DFT results

formula, space group, functional, remark, result
Sr₄SnBi, P4/mmm, r2SCAN, -, average interband ε₂ between 800 and 2500 nm 0.85
BaPt4Ge, C2/m, r2SCAN, -, Ba 5d partial density of states at the Fermi level per eV per Ba atom 0.16; Pt 5d partial density of states at the Fermi level per eV per Pt atom 0.31; Ge 4s partial density of states at the Fermi level per eV per Ge atom 0.066; Ge 4p partial density of states at the Fermi level per eV per Ge atom 0.21
Ba6P3ICl2, C2/m, r²SCAN+rVV10, -, average Bader charge of Ba 1.37 e; average Bader charge of P -1.89 e; average Bader charge of I -0.81 e; average Bader charge of Cl -0.88 e
NiPTe, Pmn2₁, r2SCAN, -, worst-axis resistivity scaling figure of merit ρ0 × λ 14.4 ×10⁻¹⁶ Ω m²
LaHf₂N₃, P3̄m1, r2SCAN, -, optical absorption per unit volume of a small spherical particle in water between 400 and 700 nm 37 μm²/μm³; optical absorption per unit volume of a small spherical particle in water between 700 and 1350 nm 5.7 μm²/μm³
C₃₈H₃₈O₄, P1̄, r²SCAN+rVV10, -, computed minimum vertical gap between the valence and conduction bands 3.35 eV
Sr₂Ir(OH)₈, P2₁/c, r2SCAN, -, C46 0.5 GPa
Sr2Pd6Ge, P-3m1, r2SCAN, -, Pd quadrupolar coupling constant CQ (absolute value) 140 MHz; highest-frequency Pd NQR line 41.7 MHz; principal EFG component Vzz at the Ge site -7.56 ×10²¹ V/m²; Ge quadrupolar asymmetry parameter ηQ 0.00; Ge quadrupolar coupling constant CQ (absolute value) 35.8 MHz; highest-frequency Ge NQR line 5.97 MHz
MgCoCl₄·8H₂O, P1̄, HSE06, -, computed E_gap 4.87 eV
K₃PS₄ (potassium tetrathiophosphate), Pnma, r²SCAN + SOC, -, r²SCAN bandgap including SOC 3.40 eV
BaRhIn₆, P4/mmm, r2SCAN, -, bare Drude plasma energy 4.73 eV; smallest principal Drude plasma energy ħω_p 3.66 eV; energy of the lowest plasmon mode 11.00 eV; plasmonic quality factor −ε1/ε2 at 633 nm 0.16; solar absorptivity of the opaque material 38 %; VLT (10 nm film) 22 %
cubic perovskite CsYbF₃, -, r2SCAN, -, D(EF) 0.28 per eV per atom
CsLuW₂O₈, P2/c, HSE06, -, computed minimum vertical gap between the valence and conduction bands 4.95 eV; computed SOC-corrected band gap 4.91 eV; computed smallest same-k valence-to-conduction gap with SOC 4.91 eV
SrSnP, P4/nmm, r²SCAN+rVV10, -, imaginary part of the interband dielectric function at 0.5 eV 2.0; imaginary part of the interband dielectric function at 0.75 eV 1.8; imaginary part of the interband dielectric function at 1 eV 2.4; imaginary part of the interband dielectric function at 1.25 eV 8.1; imaginary part of the interband dielectric function at 1.5 eV 8.2; imaginary part of the interband dielectric function at 2 eV 9.8
HfRuIrZn, Pmmm, r2SCAN, -, cell volume per atom 15.2 Å³ per atom
Nb2Co21B6, Fm-3m, r2SCAN, -, D(EF) 0.71 per eV per atom
Y₂MgPdO₆, R3̄, r2SCAN, -, principal EFG component Vzz at the O site 10.1 ×10²¹ V/m²; O quadrupolar asymmetry parameter ηQ 0.27; O quadrupolar coupling constant CQ (absolute value) 6.27 MHz; highest-frequency O NQR line 1.86 MHz
MoMn₄Ga, F4̄3m, r2SCAN, -, number of 4d electrons per molybdenum atom in filled states 5.4; normalized first moment of the occupied Mo 4d projected density of states about EF -2.58 eV; number of 3d electrons per manganese atom in filled states 5.9; normalized first moment of the occupied Mn 3d projected density of states about EF -2.48 eV; number of 4s electrons per gallium atom in filled states 1.2; normalized first moment of the occupied Ga 4s projected density of states about EF -7.77 eV
Sr₆Sn₂ON, Fm3̄m, r²SCAN+rVV10, -, C11 83.3 GPa; C12 32.4 GPa; C44 38.9 GPa
Y₃Cu₁₁, Immm, r2SCAN, -, number of 4d electrons per yttrium atom in filled states 2.3; normalized first moment of the occupied Y 4d projected density of states about EF -2.65 eV; number of 3d electrons per copper atom in filled states 9.7; normalized first moment of the occupied Cu 3d projected density of states about EF -3.18 eV
Zr₃IrCu₂Al₃, P6̄2m, r2SCAN, "metallic, and in good metals electrons carry most of the heat", "Pugh's ratio B/G 1.99; speed of sound (longitudinal) 5.68 km/s; shear sound velocity 3.12 km/s; vm 3.48 km/s; Debye temperature (ΘD) 404 K; κL,min 1.0 W/(m K)"
C15H11Cl2NOS, P-1, r²SCAN + SOC, -, valence-band spin splitting 0.00 meV; spin-splitting coefficient αVB 0.00 eV Å; conduction-band spin splitting Δc 0.00 meV; spin-splitting coefficient αCB 0.00 eV Å
AuPS₂, Pm, r²SCAN+rVV10, -, bandgap pressure coefficient αP -5.9 meV/GPa; computed slope of Eg versus the natural logarithm of volume 0.14 eV; computed dE_g^dir/d ln V -0.24 eV; hydrostatic bulk modulus 23.7 GPa
U₅Ge₄, P6₃/mcm, r2SCAN, -, U 6d partial density of states at the Fermi level per eV per U atom 0.19; U 5f partial density of states at the Fermi level per eV per U atom 1.17; Ge 4s partial density of states at the Fermi level per eV per Ge atom 0.007; Ge 4p partial density of states at the Fermi level per eV per Ge atom 0.15
Ta₂Nb₃B₆, Cmmm, r2SCAN, -, "L* (CIELAB colour) 77; a* (CIELAB colour) 0.00; CIE 1976 b* coordinate 5; CIE 1976 a,b chroma 5"
Na₂PuTe₃, C2/m, r²SCAN+rVV10, -, conduction-band effective mass 10.00 mₑ
SrAl₄, I4/mmm, r2SCAN, -, R(450 nm) 65 %; R(550 nm) 58 %; R(633 nm) 59 %; R(650 nm) 59 %
SrHfGe₂O₇, C2, r²SCAN + SOC, -, valence-band spin splitting 0.00 meV; conduction-band spin splitting Δc 0.00 meV
NiSO₄ (nickel sulfate), Cmcm, GW (G₀W₀@r²SCAN), -, computed minimum vertical gap between the valence and conduction bands 6.01 eV; computed SOC-corrected band gap 5.97 eV; quasiparticle renormalization factor Z at the VBM 0.73; quasiparticle weight at the conduction band minimum 0.69
La2GaBi4, P-4m2, r²SCAN+rVV10, -, cell volume per atom 30.9 Å³ per atom
ScTiCo, P6̄2m, r2SCAN, -, "L* (CIELAB colour) 77; a* (CIELAB colour) 1; CIE 1976 b* coordinate -6; CIE 1976 a,b chroma 6"
NaVBr4, P-1, r²SCAN+U+rVV10, -, in-plane electron effective mass 8.0 mₑ; m*_DOS (electrons) 6.5 mₑ; conduction-band effective DOS at 300 K 4.2e+20 per cm³; splitting between the lowest CB and the next like-spin CB 0.98 eV; energy separation to the opposite-spin conduction band minimum 1.30 eV; hole effective mass mp* 3.0 mₑ